First-principles data

fifth transition state in the aqueous cleavage of the Ti-O bond of Ti(OSiH3)2(OH)-OSiH3 (a cluster model of a silicate of Ti) by H2O2 (keeping its O-O bond), 3 further explicit waters, etchant at 1 mol/L, a path on which the metal first binds the new group; at this point: Ti-O breaks / B3LYP-D4/C-PCM / Ti–O distance to the leaving group: 2.711 Å / abs(ν_imag): 52 cm-1